DFT results

Calculations on (H3O)2(NO2)(NO3)3 in P1, triclinic with r2SCAN+rVV10 yield a compression modulus of 9 GPa.
Calculations on Na2LaO(PO4) in Pna2_1, orthorhombic with GGA-PBEsol yield a compression modulus of 56 GPa.
With r²SCAN, we obtain for TiNiPd2 in Cmcm, orthorhombic a compression modulus of 201 GPa.
With r2SCAN+rVV10, we obtain for Na4Sn3GeP4 in R3m, rhombohedral a compression modulus of 37 GPa.
With r²SCAN, we obtain for Mg2As2O7 in P-3, trigonal a compression modulus of 109 GPa.
With r²SCAN, we obtain for Li2Ba6NF11 in P-3m1 a compression modulus of 49 GPa.
With r²SCAN, we obtain for Lu3InO6 in Ia-3, cubic a compression modulus of 163 GPa.
With r2SCAN+rVV10, we obtain for HgZn2BeTe4 in I-42m, tetragonal a compression modulus of 52 GPa.
With r²SCAN, we obtain for Sr2InSbO6 in P2_1/c, monoclinic a compression modulus of 153 GPa.
Calculations on MgPt2Sn3 in P-4m2, tetragonal with r²SCAN yield a compression modulus of 106 GPa.
With r²SCAN, we obtain for Pd5Pb in P-3m1 a compression modulus of 158 GPa.
Calculations on CsPd2AlGe in P4/nmm, tetragonal with r2SCAN+rVV10 yield a compression modulus of 26 GPa.
Calculations on Mn2FeGe3 in Cmmm, orthorhombic with r²SCAN yield a compression modulus of 128 GPa.
Calculations on MgCd3O4 in R-3m, rhombohedral with r²SCAN yield a compression modulus of 151 GPa.
Calculations on BaCa2Ru2O7 in P4_2/mnm, tetragonal with r2SCAN+rVV10 yield a compression modulus of 168 GPa.
Calculations on Dy3InSe6 in Pnnm, orthorhombic with r²SCAN yield a compression modulus of 73 GPa.
Calculations on Cu3As in I4/mmm, tetragonal with r²SCAN yield a compression modulus of 134 GPa.
With r²SCAN, we obtain for Pd2In3 in P-3m1, trigonal a compression modulus of 106 GPa.
Calculations on ZrGe2 in Cmcm, orthorhombic with r²SCAN yield a compression modulus of 117 GPa.
With r2SCAN+rVV10, we obtain for LiInGeSe4 in I-4, tetragonal a compression modulus of 27 GPa.
Calculations on Ca2AuSi3 in P6/mmm with r²SCAN yield a compression modulus of 76 GPa.
Calculations on Ti3CoNi2Ga3 in P-6, hexagonal with r²SCAN yield a compression modulus of 162 GPa.
With r²SCAN, we obtain for EuB2O4 in R-3, rhombohedral a compression modulus of 55 GPa.
With r²SCAN, we obtain for Ti3O in Pmma a compression modulus of 153 GPa.